| formula | functional | remark | result |
|---|---|---|---|
| IZO glass (Zn:In = 58:42) | r2SCAN+rVV10 | a learned potential made the glass | harmonic heat capacity at 500 K 0.480 J/(g K); harmonic heat capacity at 600 K 0.492 J/(g K) |
| amorphous Ge32As7Se61 | r2SCAN+rVV10 | a learned potential made the glass | harmonic heat capacity at 500 K 0.318 J/(g K); harmonic heat capacity at 600 K 0.320 J/(g K) |
| ITZO glass (In:Zn:Sn = 64:22:14) | r2SCAN+rVV10 | a learned potential made the glass | harmonic heat capacity at 100 K 0.174 J/(g K); harmonic heat capacity at 150 K 0.251 J/(g K); harmonic heat capacity at 200 K 0.309 J/(g K); harmonic heat capacity at 250 K 0.351 J/(g K); harmonic heat capacity at 300 K 0.381 J/(g K); harmonic heat capacity at 400 K 0.418 J/(g K) |
| (Hf0.74Si0.26)O2 glass | r2SCAN+rVV10 | a learned potential made the glass | harmonic heat capacity at 100 K 0.128 J/(g K); harmonic heat capacity at 150 K 0.191 J/(g K); harmonic heat capacity at 200 K 0.242 J/(g K); harmonic heat capacity at 250 K 0.281 J/(g K); harmonic heat capacity at 300 K 0.312 J/(g K); harmonic heat capacity at 400 K 0.353 J/(g K) |